Calculated properties

r2SCAN meta-GGA run on SrAc2H8 (space group Immm) finished: E_f = -0.68 eV/atom
r2SCAN meta-GGA run on intermetallic Y3IrAu2 (space group P4/mmm) finished: E_f = -0.90 eV/atom
r2SCAN meta-GGA run on lambda-MoFe2 finished: E_f = 0.14 eV/atom
r2SCAN meta-GGA run on intermetallic TaVCo (space group Amm2) finished: E_f = -0.16 eV/atom